compound; space group; theory; result
monoclinic C14H16O3; No. 11; r2SCAN+rVV10; "bandgap pressure coefficient α_P -67.7 meV/GPa; calculated ∂E_g/∂(ln V) 0.80 eV; calculated volume deformation potential of the minimum direct band gap 0.50 eV; bulk modulus B 11.9 GPa"
Mn2Rh4GaGe; R-3m; r2SCAN; "ρλ product along the least favorable axis 24.2 ×10⁻¹⁶ Ω m²; spin polarisation of the current 60 %"
monoclinic GdCaLiSe3; No. 12; r2SCAN; "electron density-of-states effective mass 0.50 m0; effective density of states for electrons at room temperature 8.7e+18 cm^-3; E(next same-spin CB) − E(lowest CB) 0.70 eV; effective mass (holes) 0.77 m0; m*_DOS,h 1.5 m0; effective density of states in the valence band at room temperature 4.6e+19 cm^-3"
Tl3U3ZrS8; R-3m; r2SCAN+rVV10; D(E_F) with spin-orbit interaction 0.50 per eV per atom
LaCuTe2; P21/c; r2SCAN+rVV10; "NN Cu–Te separation 2.63 Å; NN La–Te separation 3.17 Å"
tetragonal ScFr2Br5; No. 123; r2SCAN+rVV10; effective hole mass parallel to the ab plane 1.1 m0
Ba2AlNbO6; Fm-3m; r2SCAN; "bandgap pressure coefficient α_P 11.1 meV/GPa; calculated ∂E_g/∂(ln V) -1.95 eV; calculated volume deformation potential of the minimum direct band gap -1.92 eV; bulk modulus B 175 GPa"
orthorhombic Pd2ZrY; No. 38; r2SCAN; "unscreened Drude plasma frequency ħω_p 3.79 eV; lowest unscreened intraband plasma energy over electric-field directions 3.61 eV; energy of the lowest-lying plasmon 11.90 eV; negative of the ratio of the real to the imaginary part of the permittivity at 633 nm 0.06; solar energy absorption of an opaque layer 43 %; VLT (10 nm film) 28 %"
rhombohedral Fe15Mn2Sc2; No. 166; r2SCAN; heat of formation 0.03 eV atom⁻¹
Y4SiBiSe2; P2/m; r2SCAN+rVV10; "V_zz at the Si nucleus 0.37 ×10²¹ V/m²; EFG asymmetry parameter η at the Si site 0.37; V_zz at the Bi nucleus 3.80 ×10²¹ V/m²; EFG asymmetry parameter η at the Bi site 0.44; magnitude of C_Q(Bi) 38.7 MHz; highest Bi NQR frequency 6.36 MHz"
tetragonal AlIrRhHf; No. 119; r2SCAN; "average Bader volume of Hf 11.7 Å³; average Bader volume of Rh 19.4 Å³; average Bader volume of Ir 24.0 Å³; average Bader volume of Al 6.6 Å³"
tetragonal AlIr4Sr2Ge3; No. 115; r2SCAN; density of electronic states at ε_F 0.38 per eV per atom